Simulation summary

With HSE06 hybrid DFT, we obtain for a nearest-neighbor Si_Hf–N_O pair in monoclinic hafnium(IV) oxide (remark: some electrons of N_O–Si_Hf(-3) may be the host's own; shallow levels aren't counted) a lowest stable q of -3 e.

Calculations on the (101) surface of Sr5BiNi2O10 in I4/mmm (ending in Ni over SrO) with r2SCAN meta-GGA yield a work function Φ of 3.46 eV.

Calculations on the As_P defect in boron subphosphide (B6P) in R-3m, rhombohedral (under the most favorable growth conditions for the defect) with r2SCAN with HSE06 band edges yield a defect formation energy at the valence band maximum (q = 0) of 0.10 eV.

Calculations on Se vacancy in Cu6TaNbSe8 in F-43m (site 16e at 0.62 0.62 0.62) with r2SCAN with HSE06 band edges yield a no. of unpaired e⁻ (charge +1) of 1, a no. of unpaired e⁻ (charge 0) of 0.00 and a no. of unpaired e⁻ (charge -1) of 1.

With r2SCAN meta-GGA, we obtain for a (10-12)-oriented surface of NiAs-type manganese monoarsenide (terminated by As over 2 Mn) a surface energy σ of 0.83 J/m2.

With r2SCAN+rVV10 with HSE06 band edges, we obtain for the Fe_In defect in indium sesquiselenide (In2Se3) in Cc, monoclinic (Wyckoff position 4a (0.03, 0.26, 0.5)) a no. of unpaired e⁻ (charge 0) of 5 and a no. of unpaired e⁻ (charge -1) of 4.

Calculations on a (210)-oriented surface of celestine (strontium sulphate) (terminated by O over O and SrSO2) with r2SCAN meta-GGA yield a vertical relaxation of surface oxygen (negative towards the centre of the slab) of 0.22 Å.

Calculations on a (110)-oriented surface of beta-cobalt tetraborate (terminated by BO over 3 O) with r2SCAN+U yield a site-projected magnetic moment of the outermost Co atoms of 2.58 μ_B.

Calculations on the Br_S defect in gallium monosulfide (GaS) in R-3m, rhombohedral with r2SCAN+rVV10 with HSE06 band edges (remark: further charges may be stable) yield a zero-phonon line energy E_ZPL for capture of a hole by the defect with charge -1 of 1.67 eV, a Franck-Condon shift d_FC for capture of a hole by a center of charge -1 of 0.77 eV, a mean phonon energy of the q → q + 1 hole-capture transition with q = -1 of 19 meV, a classical barrier ΔE_b for non-radiative hole capture in the -1 charge state of 0.27 eV, a luminescence band maximum for radiative capture of a hole by the defect with charge -1 of 0.90 eV and a PL band width W(300 K) for hole capture by the -1 state of 0.48 eV.

With r2SCAN meta-GGA, we obtain for a (111)-oriented surface of Bi2Cu5B4O14 in P-1, triclinic (terminated by O over Bi) a vertical relaxation of surface oxygen (negative towards the centre of the slab) of 0.05 Å.

Calculations on the (001) surface of La5Co2 in C2/c (ending in La over La and La and, on the other side, ending in La over La and Co) with r2SCAN meta-GGA yield a surface energy averaged over both terminations of 0.86 J/m2 and a half the trace of the mean surface stress tensor (tensile positive) of 1.0 N/m.

With r2SCAN meta-GGA, we obtain for a (10-11)-oriented surface of tungsten tetraboride (WB4) in P6_3/mmc, hexagonal (terminated by B over 2 B) a surface energy σ of 3.05 J/m2.

With r2SCAN with HSE06 band edges, we obtain for Ce on Zn's site in BeZnSi2P4 in I-4 (in the growth that favours it most) a defect formation energy at the valence band maximum (q = +2) of 2.06 eV, a defect formation energy at the valence band maximum (q = +1) of 2.17 eV, a defect formation energy at the valence band maximum (q = 0) of 3.90 eV, a defect formation energy at the valence band maximum (q = -1) of 5.96 eV and a defect formation energy at the valence band maximum (q = -2) of 8.39 eV.

Calculations on a (11-26)-oriented surface of magnesium titanium nitride MgTiN2 in R-3m, rhombohedral (terminated by N over MgTi, from the bulk band edges) with HSE06 hybrid DFT yield an ionization potential of 4.98 eV.

Calculations on a random mixed crystal of Ti0.5Zr0.5Si2 in Cmcm, orthorhombic with r2SCAN meta-GGA yield an atomic volume of 15.5 Å³ per atom.

Calculations on Cu on Tb's site in Tb3Cu3Sb4 in I-43d with DD-RSH-CAM (remark: further charges may be stable; 4f levels left out) yield an acceptor ionization energy (0/1-) of 0.01 eV, a trap depth E_c − E_t (0/1-) of 0.35 eV, a trap level E_t − E_v (1-/2-) of 0.05 eV and a trap depth E_c − E_t (1-/2-) of 0.31 eV.

Calculations on a random mixed crystal of Cr0.25Ru0.75O2 in P4_2/mnm, tetragonal with r2SCAN+U yield an enthalpy of mixing of -6.3 meV per atom, a ΔH_mix/[x(1 − x)] of -0.100 eV per shared site, a spin magnetisation per atom of 0.04 μ_B/atom, a theoretical density of 6.45 g/cm³ and a V/V_Vegard − 1 of 1.4 %.

Calculations on the (100) surface of C12H8FeN10 in C2/m (ending in H over H, C, C, CH, N and C) with r2SCAN+rVV10 yield a surface energy σ of 0.16 J/m2.

With r2SCAN with HSE06 band edges, we obtain for the Va_O defect in Sr2MgTeO6 in C2/m, monoclinic (Wyckoff 8j, x = 0.02, y = 0.26, z = 0.28) (remark: further charges may be stable) a no. of unpaired e⁻ (charge +2) of 0.00, a no. of unpaired e⁻ (charge +1) of 1 and a no. of unpaired e⁻ (charge 0) of 0.00.

With r2SCAN with HSE06 band edges, we obtain for the C_N defect in ZnGa2GeN4 in I-42m, tetragonal (in equilibrium with the host's decomposition products) a ΔH_f (E_F = E_VBM + E_g/2) of 2.57 eV.

With r2SCAN with HSE06 band edges, we obtain for the Va_P defect in silver phosphide Ag2P3 in C2/m, monoclinic (Wyckoff 8j, x = 0.17, y = 0.38, z = 0.68) a trap level E_t − E_v (1+/1-) of 0.68 eV and a trap depth E_c − E_t (1+/1-) of 0.34 eV.

With r2SCAN+U, we obtain for a (10-1)-oriented surface of strontium silver nickel fluoride SrAg2NiF6 in P2_1/c, monoclinic (terminated by F over F, F and Ag) a surface energy σ of 0.56 J/m2.

With HSE06 hybrid DFT, we obtain for the Va_S defect in Ag2In2Te3S in C2, monoclinic (remark: further charges may be stable) a trap level E_t − E_v (2+/0) of 0.18 eV, a trap depth E_c − E_t (2+/0) of 0.89 eV, an acceptor ionization energy (0/1-) of 1.00 eV and a trap depth E_c − E_t (0/1-) of 0.07 eV.

Calculations on the Si_Mg defect in Cu2MgSiS4 in I-42m, tetragonal with r2SCAN with HSE06 band edges yield a trap level E_t − E_v (1-/2-) of 2.60 eV and a trap depth E_c − E_t (1-/2-) of 0.38 eV.